Computed values

Calculations on gaseous GaFI2 (name: fluorodiiodogallium) with binary-encounter-Bethe (BEB) theory on Hartree-Fock orbitals with an ωB97M-V threshold (remark: not checked against measurements) yield a total ionisation cross section σ_ion for 12 eV electrons of 0.811 Å², a total ionisation cross section σ_ion for 15 eV electrons of 3.04 Å², a total ionisation cross section σ_ion for 20 eV electrons of 6.22 Å², a total ionisation cross section σ_ion for 30 eV electrons of 10.0 Å², a total ionisation cross section σ_ion for 50 eV electrons of 12.6 Å² and a total ionisation cross section σ_ion for 70 eV electrons of 12.8 Å².
Calculations on a missing Ga atom (VGa) in CuAu-type InGaAs2 (net spin moment: 1 μB for charge -2, 0 μB for charge -3) with DD-r2SCAN (remark: such values missed their lab check) yield a vertical optical ionization energy, electron to the conduction band, initial charge state -3 of 0.18 eV and a vertical transition energy for radiative hole capture, initial charge state -3 of 0.47 eV.